methylated amorphous SiO2 (a model of SiOCH), with 2.8 Si-CH3 and 1.4 OH per nm², reaction C2F3O2* + H2 → CF3COOH + H* at a full inhibitor layer of CF3COOH (bound by CF3COOH + OH* → C2O2F3* + H2O; 0.7 per nm²), 1.45 nm² cell, gas at 10 Pa
functional: transition-state theory on ωB97M-V//r²SCAN+rVV10
remark: r2SCAN+rVV10 missed its lab check on layers' densities and losses; one patch of a glass that a learned potential made; the slab may have a lower form
log10 of the site-normalised net rate (s⁻¹) at 150 °C, parallel reactions not considered: -21.7
log10 of the site-normalised net rate (s⁻¹) at 250 °C, parallel reactions not considered: -17.2
log10 of the site-normalised net rate (s⁻¹) at 350 °C, parallel reactions not considered: -14.1
log10 of the site-normalised net rate (s⁻¹) at 450 °C, parallel reactions not considered: -11.9